Calculations on Nb$_{2}$KO$_{5}$ (No. 65) with DFT-r2SCAN yield a magnetic moment of 0.0 μB/atom.

With DFT-r2SCAN, we obtain for Pt$_{2}$MgLi (No. 44) a magnetic moment of 0.0 μB/atom.

With DFT-r2SCAN, we obtain for InTlSr (No. 186) a magnetic moment of 0.0 μB/atom.

Calculations on Cu2SnS3 (Cc) with DFT-r2SCAN yield a magnetic moment of 0.0 μB/atom.

Calculations on Li3AlF6 (R-3c) with r²SCAN+rVV10 yield a magnetic moment of 0.0 μB/atom.

Calculations on ZnBeCu$_{2}$ (No. 123) with DFT-r2SCAN yield a magnetic moment of 0.0 μB/atom.

Calculations on NbNa$_{3}$O$_{4}$ (No. 5) with r²SCAN+rVV10 yield a magnetic moment of 0.0 μB/atom.

Calculations on Sn$_{2}$Hf$_{3}$ScB$_{4}$ (No. 156) with DFT-r2SCAN yield a magnetic moment of 0.0 μB/atom.